With MACE-MPA-0 (machine-learned potential), we obtain for cubic spinel CuRh2O4 ((001) biaxial strain, ε_∥ = +1%, ε_⊥ = 0) an E(ε) − E(0) of 1.989 meV atom⁻¹ and a mean biaxial stress (tension positive) of 2.757 GPa.